With GGA-PBEsol, we obtain for TaAsTe (space group Immm, orthorhombic) an elastic-constant Debye temperature TD of 295.7 K.
With HISS, we obtain for the (001) surface of NbPt2Pd6 (space group C2/m) (11.8 Å film) (remark: doubtful: it includes the strain energy of another functional's geometry) a surface energy per unit area of 1.48 J/m2.
With r²SCAN, we obtain for a Zr-for-Hf substitution (14-fold site) in Hf₆NiGa₂ (space group P6̄2m, hexagonal) (x_Zr = 8.33%) a lattice parameter a of 7.706 Å, a c of 3.349 Å, an average distance from the impurity site to the 2 nearest atoms of 2.583 Å and a lattice volume change on a per-atom basis of 0.406 %.
Calculations on a Zr-for-Hf substitution (15-fold site) in Hf₅Si₃ (space group P6₃/mcm, hexagonal) (x_Zr = 5%) with r²SCAN yield a lattice parameter a of 7.866 Å, a c of 5.486 Å, an average distance from the impurity site to the 15 nearest atoms of 3.188 Å and a lattice volume change on a per-atom basis of 0.261 %.